Computed values

ZnAuZr$_{2}$ in P4/mmm, tetragonal, neutral Zn$_\text{Au}$ defect, 32-atom supercell, referenced to the pure elements; HSE06 (remark: doubtful: it includes the strain energy of another functional's geometry); formation enthalpy 0.37 eV
GaNb$_{2}$N in P6$_{3}$/mmc, hexagonal, (11$\bar{2}$0)-oriented surface, slab thickness = 7.8 Å; HSEsol; calculated band-gap energy 0.00 eV
β-U$_{2}$N$_{3}$; HSE06 (remark: doubtful: it includes the strain energy of another functional's geometry); formation energy -1.63 eV per atom [measured: U2N3 (Ia-3): formation enthalpy -169 kcal/mol (298 K)]
Ir$_{2}$HfMg in Fm$\bar{3}$m, cubic, (110)-oriented surface, slab thickness = 8.9 Å; r²SCAN (remark: doubtful); density of states within about 0.2 eV of the Fermi energy 0.397 states/eV per atom